First-principles data

formula, space group, case, method, remark, result
Pb₂CdSnTe₄, "R3m, no. 160", "-1.5% uniaxial strain along [0001], other dimensions held", HSE06, doubtful: the cell may not be fully relaxed, computed smallest direct gap 0.905 eV; energy relative to the unstrained cell 1.741 meV/atom
Ga₇N₃As₄, "R3m, no. 160", -, r2SCAN+D3(BJ), -, density of states within about 0.4 eV of the Fermi level 0.057 states/eV per atom